Calculated properties

- (2×1) Ge(100) with one hydrogen atom chemisorbed on each atom of the surface dimers, etch step (*Ge)2(*GeH)GeH + HBr(g) → (*Ge)(*GeH)GeHBr + *GeH (HBr breaking the Ge-Ge back bond), 1.28 nm² cell: r2SCAN+rVV10 (remark: not checked against measurements) E_ads of the reactant (negative if bound) -0.21 eV, ΔE (separated reactants → product) -0.02 eV
- α-cristobalite SiO2(101) with a single-silanol density of 4.9 nm⁻², band of the Si-O stretch of OH bonded to Si (mixed with the bend of OH bonded to Si; motion of the slab's own bonds; the lower in wavenumber of 2 such; one mode per cell) at the reacting site before the step O-MoCl4* + SiH4 → O-MoHCl3* + SiH3Cl (earlier: MoCl5 binds at O-H and loses Cl as HCl), 1.6 nm² cell: r2SCAN+rVV10 (remark: such values missed their lab check in r2SCAN+rVV10) band position (harmonic approximation) 912 1/cm
- cubic gallium monophosphide, Sn_P, charge 0, spin 1/2, about C1 symmetry, nucleus: P with 4 Ga at 2.34 to 2.37 Å, 3.94 Å from the atom with the most spin: HSE06 (remark: the isotropic part lacks core polarization) smallest-magnitude principal value of the ³¹P hyperfine tensor 11.0 MHz, ³¹P principal hyperfine coupling constant (intermediate in magnitude) 13.3 MHz, largest-magnitude eigenvalue of A(³¹P) 68.9 MHz
- h-boron nitride (space group P63/mmc, hexagonal), H_i-N_B complex, at the measured lattice, charge -2, spin 1/2, about C1 symmetry: DD-PBE0 on HSE06 geometries total spin population on the B atoms 0.04 electrons, total spin population on the H atoms 0.02 electrons, total spin population on the N atoms 0.94 electrons
- F/NH-terminated β-Si3N4(0001) (6.0 F/nm², 6.0 NH/nm²), ligand transfer F* + SiHCl(CH3)2 → Cl* + SiHF(CH3)2, which hands Cl to a top Si atom (originally bonded to 3 N and 1 F), 1.50 nm² cell: transition-state theory on ωB97M-V//r2SCAN+rVV10 (remark: r2SCAN+rVV10 missed its lab check on barriers) log10(rate/s⁻¹) per free site, from the gas at 1 Torr and 150 °C -20.8, log10(rate/s⁻¹) per free site, from the gas at 1 Torr and 250 °C -16.8, log10(rate/s⁻¹) per free site, from the gas at 1 Torr and 350 °C -14.0, log10 of the unimolecular rate constant in s⁻¹ at 150 °C, adsorbed state to transition state -14.7, log10 of the unimolecular rate constant in s⁻¹ at 250 °C, adsorbed state to transition state -9.6, log10 of the unimolecular rate constant in s⁻¹ at 350 °C, adsorbed state to transition state -6.1
- interstitial O at the interfaces of SiO2 with both polar surfaces of 4H-SiC, 7.2 Å into the 4H-SiC from interface 1, the Si face, (0001), of 4H-SiC against SiO2, bonded to 1 C + 2 Si at charge +2, bonded to 4 Si at charge -2: r2SCAN (remark: one site in one model; its depth differs with its charge; the same calculation in HSE06 missed its lab check) effective U for charge state +1 0.43 eV, effective U for charge state 0 3.59 eV
- amorphous oxide with a metal composition of In:Ga:Zn = 2:1:3, O atom (bonded to 1 Ga and 4 Zn; 2.67 Å from the defect) at interstitial H (charge -1; as H on metal; nearest metals Zn at 1.6 Å, Zn at 1.7 Å, Ga at 2.5 Å, Zn at 2.5 Å and Ga at 3.0 Å): HSE06 on r2SCAN geometries (remark: such values missed their lab check; a learned potential made the glass; usually not the lowest form at this charge) NQCC C_Q for ¹⁷O -1.11 MHz
- [Ni(HO2)(H2O)5]²⁺ in aqueous solution, octahedral, quartet, ligand bound by 1 O, protonated at O; ligand, in any protonation state: peroxide: ωB97M-V/SMD//B3LYP-D4 with no outer waters (remark: a ligand is largely a radical, so the oxidation state is only formal) Ni–O(ligand) WBI 0.18, minimum Ni–water Wiberg bond order 0.15, WBI_max(Ni–OH₂) 0.18
- rhodium monosilicide (space group Pnma, orthorhombic), Mo_Si, rich limits set by the pure elements or spontaneous vacancies, ignoring other compounds: RPBE on r2SCAN geometries (remark: not checked against measurements) defect formation energy of dissolved Mo, Rh-rich chemical potentials, bulk Mo reference 1.78 eV, defect formation energy of dissolved Mo, Si-rich chemical potentials, bulk Mo reference 3.36 eV
- initial complex formed between Mo(C6H6)(CO)2 and CH3OH in the gas phase before the oxidative-addition step that yields MoH(C6H6)(CH3O)(CO)2, singlet: ωB97X-D3(BJ) entropy with respect to the infinitely separated reactants (298 K, 1 bar) -155.3 J/(mol K), total Hirshfeld charge of the reactant 1 fragment -0.18 e
- hydrogen-passivated Si0.5Ge0.5(100)-2×1 surface (one H on each dimer atom), Al atom (in AlCl2; bonded to 2 Cl, and to Si of the surface) of the adsorbed product of the step Si-H* + AlCl3 → Si-AlCl2* + HCl, coverage 0.82 per nm²: r2SCAN ΔSCF on r2SCAN+rVV10 geometries (remark: its lab check passed, but had no case like this; one random arrangement of the alloy; its calibration, in a metal, may not carry over; the product may have lower forms) Al 2p3/2 core ionization energy (relative to the vacuum level of the surface with no adsorbate, calibrated using one experimental peak) 79.29 eV
- single Zr adatom at a close-packed step on the Al(100) surface: r2SCAN+rVV10 (remark: the adatom is metastable, as it's lower once it enters or rearranges the surface) minimum Al distance at the step's foot 2.67 Å, Hirshfeld local magnetic moment magnitude at the bottom of the step 0.00 μB
- rhombohedral yttrium oxide fluoride (space group R-3m, rhombohedral), Pd_i: r2SCAN with HSE06 band edges (remark: a lower state may be missing) zero-phonon line for electron capture in charge state +1 3.36 eV, lattice reorganization energy λ (e⁻ capture, initial q = +1) 1.10 eV, average phonon energy for electron capture in charge state +1 57 meV, S (Huang–Rhys, lower bound) for e⁻ capture at q = +1 19.2, classical electron capture barrier for charge state +1 1.16 eV, emission FWHM at 300 K for electron capture in charge state +1 0.66 eV
- Ga2O3 with an amorphous structure, Ga atom (bonded to 5 O at 1.85 to 2.10 Å) (the lower in coupling of 2 such), defect-free, quenched sample 7: LAK on r2SCAN geometries (remark: such values missed their lab check; a learned potential made the glass) ⁷¹Ga quadrupolar coupling constant C_Q -16.1 MHz
- unsupported 8-cation-layer Hf0.5Zr0.5O2 (100) slab cleaved from the tetragonal P42/nmc phase, indexed on a 3.6 × 3.6 × 5.2 Å cell, Hf and Zr in alternate planes, with 2 × (O replaced by 2 F) on each face per 37 Å² cell: r2SCAN on r2SCAN+rVV10 geometries (remark: not checked against measurements; the bare film is only metastable; it may have no barrier to the lower form; only metastable) oxygen-to-fluorine substitution energy of the bare film per O replaced by 2 F (reactant HF, byproduct H2O, negative if favorable) -2.470 eV
- non-crystalline In-Ga oxide of metal composition In:Ga = 1:2, In atom (with a share of the trapped electrons; neighbours O at 2.19, 2.19, 2.27, 2.36 and 2.40 Å; nearest metal Ga at 2.74 Å; 2.23 Å from the defect) at an O vacancy holding one H (charge -1; as H on metal; the missing O was bonded to 1 In and 2 Ga; nearest metals Ga at 1.7 Å, Ga at 1.9 Å, In at 2.2 Å, In at 3.2 Å and Ga at 3.5 Å): r2SCAN (remark: a learned potential made the glass; the structure isn't a minimum in HSE06; metals trap two of the electrons, and in HSE06 such forms are almost never as stable as charge +1) number of s electrons gained within the atom's sphere on introducing the defect 0.08
- amorphous In-Ga-Zn oxide (In:Ga:Zn = 1:2:1), Ga atom (bonded to 4 O; 2.94 Å from the defect) at an O vacancy holding two H (charge +2; as one H on metal and a hydroxyl; the missing O was bonded to 2 Ga and 1 Zn; nearest metals Ga at 1.7 Å, Zn at 2.1 Å, Ga at 2.9 Å, Ga at 3.1 Å and Zn at 3.3 Å): r2SCAN (remark: such values missed their lab check; a learned potential made the glass; includes a lasting rearrangement of the glass) ⁷¹Ga quadrupolar coupling constant C_Q -16.5 MHz, asymmetry η_Q of the quadrupole coupling tensor 0.57
- hydroxylated (001) face of monoclinic-phase HfO2 bearing 7.6 bridging OH groups per square nanometer, C atom (bonded to H, N and C; one of 2 alike) of intact adsorbed pyridine, coverage 0.95 per nm²: HSE06 ΔSCF on r2SCAN+rVV10 geometries (remark: its lab check passed, but had no case like this) C 1s core ionization energy (relative to the vacuum level of the surface with no adsorbate, calibrated using one experimental peak) 291.20 eV
- N2H4* dissociation into NH2NH* + H* on the Ir(111) surface at an acac coverage of 3.1 nm⁻², 1.61 nm² cell, acac: acetylacetonate: harmonic transition-state theory on RPBE//rev-vdW-DF2 (remark: the layer has a lower arrangement that the search missed; the barrier may be too high, as the path starts above the reactants' lowest state; the search may have missed a lower arrangement of the layer; any barrier to entering the layer is left out) base-10 logarithm of the reaction probability per incident gas molecule at 300 °C, if not blocked by the layer -13.7
- an In vacancy near the interface of HfO2 on In-terminated InAs(001), 3.5 Å into the InAs from interface 2, the lower cation-terminated (001) face of InAs against HfO2, at a site bonded to 4 As: HSE06 (remark: one site in one model; one charge is only metastable; the defect moves or rebonds away from this site; this method missed its lab check) E(+1/0) − E_V, with E_V of InAs 1.05 eV, E_C − E_t (+1/0, InAs) -0.80 eV, (+1/0) charge transition level above the a-HfO2 VBM 3.17 eV, separation between the amorphous HfO2 conduction-band edge and the +1/0 trap level, E_C − E_t 2.39 eV
- short-circuited TiN(111)/wz-ZnO(0001)/TiN(111) heterostructure with each electrode terminated by its N plane, 8 cation planes thick, rock-salt TiN strained to fit the film, single domain, planes counted from the interface that the polarization points away from: r2SCAN+rVV10 (remark: not checked against measurements; an electrode reconstructed; an interface reacted) cation ⟨q_Bader⟩ in cation layer 7 1.27 e, cation ⟨q_Bader⟩ in cation layer 8 1.28 e
- amorphous In-Ga-Zn oxide (In:Ga:Zn = 10:1:1), Zn atom (bonded to 4 O; 2.75 Å from the defect) at interstitial H (charge -1; as H on metal; nearest metals In at 1.8 Å, Zn at 2.7 Å, In at 2.9 Å, In at 3.3 Å and Ga at 3.3 Å): r2SCAN (remark: not checked against measurements; a learned potential made the glass; the structure isn't a minimum in HSE06; usually not the lowest form at this charge; without the cell's charged background, about 0.2 eV higher per unit of positive charge; with the core hole its sign may differ) Zn 1s binding energy shift in the initial-state approximation, relative to the Zn mean in the pristine film 0.01 eV, initial-state ΔBE(Zn 1s) vs. the same atom without the defect -0.03 eV
- wurtzite-structured Al0.86B0.14N(0001) thin film with tungsten-terminated WN(0001) top and bottom electrodes shorted together, 8 cation planes thick, ordered alloy with zigzag chains of the rarer cation, NiAs-type WN strained to fit the film, single domain: HSE06 band edges on the r2SCAN+rVV10 line-up (remark: this method missed its lab check; the electrode is strained by up to 5.5%; an interface reacted) electron barrier height for polarization directed away from the interface 2.35 eV, electron barrier Φ_e at the interface with positive bound polarization charge 2.63 eV, Φ_p (P pointing away from the interface) 3.54 eV, hole Schottky barrier height with polarization pointing toward the interface 3.25 eV
- BDMADMS precursor on a clean Cu(100) surface, coverage 0.99 per nm², intact: r2SCAN+rVV10 surface deformation energy 0.20 eV, molecular deformation energy on adsorption 0.57 eV, E_int between the deformed adsorbate and surface -2.14 eV, nonlocal correlation contribution to the adsorption energy (dispersion) -0.82 eV